First-principles data

formula  space group  case  functional  remark  surface energy [J/m2]
ScNbCo2Sb2  R3m  (11-20) surface, 8.3 Å film  DFT-LDA  -  2.05
Pb$_5$SeTe$_4$  C2/m  (1 0 0) facet, 19.8 Å slab  PET-MAD-S 1.6 (machine-learned potential)  -  0.33
tantalum tetratelluride  P4/mcc  (1 1 0) facet, 9.2 Å slab  DFT (PBEsol)  -  0.22
Ag3Zn  C2/m  (010) surface, 8.5 Å film  PET-OMat-S (machine-learned potential)  -  0.89
NbCo2Al  P4/mmm  (110) surface, 4.0 Å film  MACE-MPA-0 (machine-learned potential)  -  1.96
HfZrN$_2$  P4/mmm  (1 1 0) facet, 9.1 Å slab  MACE-MPA-0 (machine-learned potential)  -  1.38
zinc-blende MgSe  F-43m  (110) surface, 8.4 Å film  PET-OMAD-S (machine-learned potential)  -  0.47
InAlPAs  R3m  (11$\bar{2}$0) facet, 10.2 Å slab  PET-MAD-S 1.6 (machine-learned potential)  -  0.71
GaAl  Aem2  (1 0 0) facet, 13.7 Å slab  LDA (VWN)  doubtful: it includes the strain energy of another functional's geometry  0.87
CSi$_3$  P3m1  (11$\bar{2}$0) facet, 8.4 Å slab  DFT (PBEsol)  -  0.73
GeSi$_2$C$_2$Sn  Imm2  (1 0 0) facet, 6.2 Å slab  r2SCAN meta-GGA  -  1.64
BaMg$_2$Pb$_2$  P4/nmm  (1 0 0) facet, 9.9 Å slab  DFT (PBE)  doubtful: it includes the strain energy of another functional's geometry  0.50
CrWB$_2$  Amm2  (0 1 0) facet, 6.1 Å slab  DFT-LDA  doubtful  4.40
Fe$_5$CoNi$_2$  Cmm2  (0 1 0) facet, 5.8 Å slab  DFT (PBEsol)  -  2.68
TiNbO$_4$  Cmmm  (0 1 0) facet, 13.4 Å slab  PET-MAD-S 1.6 (machine-learned potential)  -  0.56
InGaAl3As5(11-20) slab  R3m, no. 160  4.1 Å film  DFT-LDA  doubtful: it includes the strain energy of another functional's geometry  0.65
NaLaCd4P4  P2/m  (100) surface, 14.0 Å film  DFT (PBE)  doubtful: it includes the strain energy of another functional's geometry  0.41
t-hafnia  -  (1 0 0) facet, 3.6 Å slab  DFT (PBEsol)  -  1.05
GaPO4  C2221  (110) surface, 9.7 Å film  DFT (PBE)  doubtful: it includes the strain energy of another functional's geometry  0.63
C49 TiSi2  Cmcm  (100) surface, 5.3 Å film  PET-OMat-S (machine-learned potential)  -  1.98
rhombohedral antimony  R$\bar{3}$m  (11$\bar{2}$0) facet, 4.4 Å slab  DFT-LDA  doubtful: it includes the strain energy of another functional's geometry  0.41
Zn$_5$S$_3$SeTe  Imm2  (0 1 0) facet, 7.9 Å slab  PET-OMAD-S+D3(BJ) (machine-learned potential)  -  0.67
Ba2ScTaS6  R-3  (11-20) surface, 3.5 Å film  WC  doubtful: it includes the strain energy of another functional's geometry  0.88
Pb4SnTe5  R-3m  (11-20) surface, 6.8 Å film  PET-MAD-S 1.6 (machine-learned potential)  -  0.50